* amorphous silicon lanthanum zirconium oxynitride (Si₀.₅₂La₀.₂₉Zr₀.₁₉O₁.₀₂₆N₀.₅₅₃): r2SCAN+rVV10 (remark: a learned potential made the glass; this method failed its lab check; its conductivities tend to be low) thermal conductivity (Allen-Feldman, 100 K) 0.363 W/m·K, thermal conductivity (Allen-Feldman, 150 K) 0.501 W/m·K, thermal conductivity (Allen-Feldman, 200 K) 0.600 W/m·K, thermal conductivity (Allen-Feldman, 250 K) 0.672 W/m·K, thermal conductivity (Allen-Feldman, 400 K) 0.795 W/m·K, thermal conductivity (Allen-Feldman, 500 K) 0.836 W/m·K
* amorphous In₀.₆Ge₀.₂₆Sn₀.₁₄O₁.₇: r2SCAN+rVV10 (remark: a learned potential made the glass; this method failed its lab check; its conductivities tend to be low) thermal conductivity (Allen-Feldman, 600 K) 0.850 W/m·K
* amorphous Zr₀.₆₃Al₀.₂₂Si₀.₀₈Hf₀.₀₇O₁.₈₉: r2SCAN+rVV10 (remark: a learned potential made the glass; this method failed its lab check; its conductivities tend to be low) thermal conductivity (Allen-Feldman, 100 K) 0.460 W/m·K, thermal conductivity (Allen-Feldman, 150 K) 0.663 W/m·K, thermal conductivity (Allen-Feldman, 200 K) 0.812 W/m·K, thermal conductivity (Allen-Feldman, 250 K) 0.919 W/m·K, thermal conductivity (Allen-Feldman, 400 K) 1.09 W/m·K, thermal conductivity (Allen-Feldman, 500 K) 1.14 W/m·K
* amorphous silicon calcium oxynitride (Si₀.₇₂Ca₀.₂₈O₁.₃₁₆N₀.₂₆₉): r2SCAN+rVV10 (remark: a learned potential made the glass; this method failed its lab check; its conductivities tend to be low) thermal conductivity (Allen-Feldman, 100 K) 0.458 W/m·K, thermal conductivity (Allen-Feldman, 150 K) 0.635 W/m·K, thermal conductivity (Allen-Feldman, 200 K) 0.755 W/m·K, thermal conductivity (Allen-Feldman, 250 K) 0.840 W/m·K, thermal conductivity (Allen-Feldman, 400 K) 0.988 W/m·K, thermal conductivity (Allen-Feldman, 500 K) 1.04 W/m·K